[TPSS] ZrNBr (zirconium nitride bromide), sheet, biaxial strain ε∥ = -1%: IP = 6.25 eV
[PBE0@PBE] Bi2SeTe2, sheet: IP = 5.98 eV
[DFT-PBEsol] ScSbTe3, sheet: IP = 5.36 eV
[HSE06@PBE] O3I, sheet: IP = 9.32 eV